trigonal Rb$_{3}$KW$_{2}$S$_{8}$ [No. 164] by r2SCAN+rVV10 shifted to the HSE06 gap => direct absorption edge (α = 1 μm⁻¹) 3.12 eV, calculated absorption threshold measured from the band-gap energy 0.18 eV, direct absorption edge (α = 10 μm⁻¹) 3.19 eV, direct contribution to the absorption coefficient at 589 nm 0.00 per μm, theoretical maximum power conversion efficiency of a 0.5 μm thick solar cell from direct absorption 3.4 %
BEu<sub>2</sub>IN<sub>2</sub> [P2<sub>1</sub>/m] by HSE06 hybrid DFT => calculated energy band gap 1.91 eV